{"formula": "Co substituting for Ru at the Σ9 (221)[1-10] symmetric tilt grain boundary in CsCl-type RuAl", "case": "1.25 solute atoms per nm²", "xc": "RPBE", "remark": "not checked against measurements; the functionals disagree on the sign", "most-stable-site segregation energy, bulk RuAl same-site reference, negative when bound [eV]": 0.15}